- Sc7Co2Te2 (Imm2): DFT-r2SCAN plasma frequency 1.18 eV, rms Fermi velocity 1.36 ×10⁵ m/s, resistivity times mean free path 53.0 ×10⁻¹⁶ Ω m², lowest plasma frequency 0.42 eV, highest plasma frequency 1.90 eV, resistivity times mean free path along best axis 21.2 ×10⁻¹⁶ Ω m²
- orthorhombic Au4Ge (Cmmm, orthorhombic): DFT-r2SCAN plasma frequency 7.48 eV, rms Fermi velocity 10.9 ×10⁵ m/s, resistivity times mean free path 10.0 ×10⁻¹⁶ Ω m², lowest plasma frequency 7.19 eV, highest plasma frequency 7.69 eV, resistivity times mean free path along best axis 9.73 ×10⁻¹⁶ Ω m²
- orthorhombic Sc3IrZn (Cmcm, orthorhombic): DFT-r2SCAN plasma frequency 2.41 eV, rms Fermi velocity 3.22 ×10⁵ m/s, resistivity times mean free path 29.5 ×10⁻¹⁶ Ω m², lowest plasma frequency 1.60 eV, highest plasma frequency 2.91 eV, resistivity times mean free path along best axis 21.0 ×10⁻¹⁶ Ω m²
- Y5SiTe5 (C2/m): r2SCAN+rVV10 plasma frequency 2.53 eV, rms Fermi velocity 5.80 ×10⁵ m/s, resistivity times mean free path 45.5 ×10⁻¹⁶ Ω m², lowest plasma frequency 2.22 eV, highest plasma frequency 2.96 eV, resistivity times mean free path along best axis 34.9 ×10⁻¹⁶ Ω m²
- monoclinic La4OsRhCl2 (P2/m, monoclinic): r2SCAN+rVV10 plasma frequency 2.95 eV, rms Fermi velocity 4.82 ×10⁵ m/s, resistivity times mean free path 28.7 ×10⁻¹⁶ Ω m², lowest plasma frequency 1.09 eV, highest plasma frequency 3.58 eV, resistivity times mean free path along best axis 19.5 ×10⁻¹⁶ Ω m²
- Sr2Pd6GaP (R-3m): DFT-r2SCAN plasma frequency 0.78 eV, rms Fermi velocity 3.16 ×10⁵ m/s, resistivity times mean free path 332 ×10⁻¹⁶ Ω m², lowest plasma frequency 0.73 eV, highest plasma frequency 0.80 eV, resistivity times mean free path along best axis 310 ×10⁻¹⁶ Ω m²
- orthorhombic LaAs2 (Cmce, orthorhombic): r2SCAN+rVV10 plasma frequency 4.56 eV, rms Fermi velocity 7.23 ×10⁵ m/s, resistivity times mean free path 22.5 ×10⁻¹⁶ Ω m², lowest plasma frequency 0.75 eV, highest plasma frequency 6.12 eV, resistivity times mean free path along best axis 12.0 ×10⁻¹⁶ Ω m²
- monoclinic Sm4Pd10In21 (C2/m, monoclinic): DFT-r2SCAN plasma frequency 3.43 eV, rms Fermi velocity 5.51 ×10⁵ m/s, resistivity times mean free path 24.8 ×10⁻¹⁶ Ω m², lowest plasma frequency 1.95 eV, highest plasma frequency 5.10 eV, resistivity times mean free path along best axis 11.8 ×10⁻¹⁶ Ω m²
- orthorhombic FeZnGe (Pmmm, orthorhombic): DFT-r2SCAN plasma frequency 2.01 eV, rms Fermi velocity 2.48 ×10⁵ m/s, resistivity times mean free path 37.5 ×10⁻¹⁶ Ω m², lowest plasma frequency 1.17 eV, highest plasma frequency 2.37 eV, resistivity times mean free path along best axis 27.0 ×10⁻¹⁶ Ω m²
- AsN2Se2 (C2/m): r2SCAN+rVV10 plasma frequency 2.99 eV, rms Fermi velocity 4.37 ×10⁵ m/s, resistivity times mean free path 29.4 ×10⁻¹⁶ Ω m², lowest plasma frequency 0.14 eV, highest plasma frequency 3.75 eV, resistivity times mean free path along best axis 18.4 ×10⁻¹⁶ Ω m²
- YSc5Al4 (P4/mmm): DFT-r2SCAN plasma frequency 2.40 eV, rms Fermi velocity 2.74 ×10⁵ m/s, resistivity times mean free path 25.7 ×10⁻¹⁶ Ω m², lowest plasma frequency 1.65 eV, highest plasma frequency 2.69 eV, resistivity times mean free path along best axis 20.8 ×10⁻¹⁶ Ω m²
- tetragonal LaCu2As2 (P4/nmm, tetragonal): DFT-r2SCAN plasma frequency 4.16 eV, rms Fermi velocity 8.09 ×10⁵ m/s, resistivity times mean free path 26.3 ×10⁻¹⁶ Ω m², lowest plasma frequency 1.07 eV, highest plasma frequency 5.04 eV, resistivity times mean free path along best axis 18.4 ×10⁻¹⁶ Ω m²
- triclinic MnFeB (P-1, triclinic): DFT-r2SCAN plasma frequency 2.28 eV, rms Fermi velocity 2.21 ×10⁵ m/s, resistivity times mean free path 22.1 ×10⁻¹⁶ Ω m², lowest plasma frequency 1.88 eV, highest plasma frequency 2.51 eV, resistivity times mean free path along best axis 18.8 ×10⁻¹⁶ Ω m²
- orthorhombic ScRhPdCu (Pmmm, orthorhombic): DFT-r2SCAN plasma frequency 4.68 eV, rms Fermi velocity 5.21 ×10⁵ m/s, resistivity times mean free path 12.2 ×10⁻¹⁶ Ω m², lowest plasma frequency 4.02 eV, highest plasma frequency 5.19 eV, resistivity times mean free path along best axis 10.2 ×10⁻¹⁶ Ω m²
- monoclinic TiAu4Al (C2/m, monoclinic): DFT-r2SCAN plasma frequency 2.61 eV, rms Fermi velocity 4.02 ×10⁵ m/s, resistivity times mean free path 32.6 ×10⁻¹⁶ Ω m², lowest plasma frequency 1.73 eV, highest plasma frequency 3.63 eV, resistivity times mean free path along best axis 19.3 ×10⁻¹⁶ Ω m²
- rhombohedral Ba2Pd6InP (R-3m, rhombohedral): DFT-r2SCAN plasma frequency 0.76 eV, rms Fermi velocity 2.22 ×10⁵ m/s, resistivity times mean free path 237 ×10⁻¹⁶ Ω m², lowest plasma frequency 0.58 eV, highest plasma frequency 0.83 eV, resistivity times mean free path along best axis 199 ×10⁻¹⁶ Ω m²
- cubic CdMn7O12: r2SCAN+U plasma frequency 2.78 eV, rms Fermi velocity 4.92 ×10⁵ m/s, resistivity times mean free path 31.6 ×10⁻¹⁶ Ω m², spin polarisation of current 100 %
- C40 TaGe2: DFT-r2SCAN plasma frequency 3.84 eV, rms Fermi velocity 4.74 ×10⁵ m/s, resistivity times mean free path 17.4 ×10⁻¹⁶ Ω m², lowest plasma frequency 3.82 eV, highest plasma frequency 3.88 eV, resistivity times mean free path along best axis 16.4 ×10⁻¹⁶ Ω m²
- orthorhombic CaLaAu2 (Amm2, orthorhombic): DFT-r2SCAN plasma frequency 4.01 eV, rms Fermi velocity 4.76 ×10⁵ m/s, resistivity times mean free path 15.6 ×10⁻¹⁶ Ω m², lowest plasma frequency 2.66 eV, highest plasma frequency 4.97 eV, resistivity times mean free path along best axis 10.5 ×10⁻¹⁶ Ω m²
- CaCu2Si2 (I4/mmm): DFT-r2SCAN plasma frequency 5.96 eV, rms Fermi velocity 8.73 ×10⁵ m/s, resistivity times mean free path 12.3 ×10⁻¹⁶ Ω m², lowest plasma frequency 5.58 eV, highest plasma frequency 6.66 eV, resistivity times mean free path along best axis 9.92 ×10⁻¹⁶ Ω m²
- hexagonal CaRh6Sb4 (P-6m2, hexagonal): DFT-r2SCAN plasma frequency 3.06 eV, rms Fermi velocity 3.77 ×10⁵ m/s, resistivity times mean free path 21.2 ×10⁻¹⁶ Ω m², lowest plasma frequency 2.99 eV, highest plasma frequency 3.19 eV, resistivity times mean free path along best axis 18.9 ×10⁻¹⁶ Ω m²
- cubic HfTcCoSn (F-43m, cubic): DFT-r2SCAN plasma frequency 0.33 eV, rms Fermi velocity 2.25 ×10⁵ m/s
- PrNiP (P63/mmc): DFT-r2SCAN plasma frequency 3.01 eV, rms Fermi velocity 3.09 ×10⁵ m/s, resistivity times mean free path 18.1 ×10⁻¹⁶ Ω m², lowest plasma frequency 1.85 eV, highest plasma frequency 3.45 eV, resistivity times mean free path along best axis 14.3 ×10⁻¹⁶ Ω m²
- orthorhombic NiGe (Pnma, orthorhombic): DFT-r2SCAN plasma frequency 5.14 eV, rms Fermi velocity 6.95 ×10⁵ m/s, resistivity times mean free path 13.4 ×10⁻¹⁶ Ω m², lowest plasma frequency 4.69 eV, highest plasma frequency 5.49 eV, resistivity times mean free path along best axis 11.9 ×10⁻¹⁶ Ω m²
- hexagonal TiVGeC (P-6m2, hexagonal): DFT-r2SCAN plasma frequency 3.96 eV, rms Fermi velocity 3.85 ×10⁵ m/s, resistivity times mean free path 13.5 ×10⁻¹⁶ Ω m², lowest plasma frequency 3.03 eV, highest plasma frequency 4.35 eV, resistivity times mean free path along best axis 11.2 ×10⁻¹⁶ Ω m²
- Ba2Pd2Ga3 (C2/m): DFT-r2SCAN plasma frequency 3.49 eV, rms Fermi velocity 4.60 ×10⁵ m/s, resistivity times mean free path 20.5 ×10⁻¹⁶ Ω m², lowest plasma frequency 2.95 eV, highest plasma frequency 4.30 eV, resistivity times mean free path along best axis 15.0 ×10⁻¹⁶ Ω m²
- hexagonal V6Ge2P (P-62m, hexagonal): DFT-r2SCAN plasma frequency 1.76 eV, rms Fermi velocity 1.57 ×10⁵ m/s, resistivity times mean free path 29.1 ×10⁻¹⁶ Ω m², lowest plasma frequency 1.47 eV, highest plasma frequency 2.22 eV, resistivity times mean free path along best axis 19.6 ×10⁻¹⁶ Ω m²
- trigonal Ti2S3 (P-31c, trigonal): DFT-r2SCAN plasma frequency 2.47 eV, rms Fermi velocity 2.62 ×10⁵ m/s, resistivity times mean free path 22.5 ×10⁻¹⁶ Ω m², lowest plasma frequency 1.11 eV, highest plasma frequency 2.92 eV, resistivity times mean free path along best axis 16.3 ×10⁻¹⁶ Ω m²
- monoclinic La4RhSn2 (P2_1/m, monoclinic): DFT-r2SCAN plasma frequency 1.41 eV, rms Fermi velocity 2.39 ×10⁵ m/s, resistivity times mean free path 62.3 ×10⁻¹⁶ Ω m², lowest plasma frequency 1.03 eV, highest plasma frequency 1.77 eV, resistivity times mean free path along best axis 40.1 ×10⁻¹⁶ Ω m²
- monoclinic Na2PaIrO6 (C2/m, monoclinic): DFT-r2SCAN plasma frequency 1.27 eV, rms Fermi velocity 1.68 ×10⁵ m/s, resistivity times mean free path 52.6 ×10⁻¹⁶ Ω m², lowest plasma frequency 0.34 eV, highest plasma frequency 1.64 eV, resistivity times mean free path along best axis 34.4 ×10⁻¹⁶ Ω m²
- Rb4CaPu3O8 (R-3m): r2SCAN+U plasma frequency 0.68 eV, rms Fermi velocity 1.04 ×10⁵ m/s, resistivity times mean free path 117 ×10⁻¹⁶ Ω m², lowest plasma frequency 0.15 eV, highest plasma frequency 0.83 eV, resistivity times mean free path along best axis 79.7 ×10⁻¹⁶ Ω m²
- hexagonal Pd3Au2In3 (P6_3/mcm, hexagonal): DFT-r2SCAN plasma frequency 5.10 eV, rms Fermi velocity 7.08 ×10⁵ m/s, resistivity times mean free path 14.3 ×10⁻¹⁶ Ω m², lowest plasma frequency 4.97 eV, highest plasma frequency 5.34 eV, resistivity times mean free path along best axis 12.9 ×10⁻¹⁶ Ω m²